Simulation summary

| Formula | Symmetry | Case | Method | Bond distance r_Al–As (bond with the largest elongation, ε_tensile = 0%) [Å] | Bond distance r_Al–As (bond with the largest elongation, ε_tensile = 1.2%) [Å] | Bond distance r_Al–As (bond with the largest elongation, ε_tensile = 3%) [Å] | Bond distance r_Al–As (bond with the largest elongation, ε_tensile = 6%) [Å] | Bond distance r_Al–As (bond with the largest elongation, ε_tensile = 9%) [Å] | Bond distance r_Al–As (bond with the largest elongation, ε_tensile = 12%) [Å] |
|---|---|---|---|---|---|---|---|---|---|
| AlAs | F-43m | in uniaxial strain normal to (110), lateral lattice held | DFT-r2SCAN | 2.457 | 2.472 | 2.494 | 2.535 | 2.578 | 2.625 |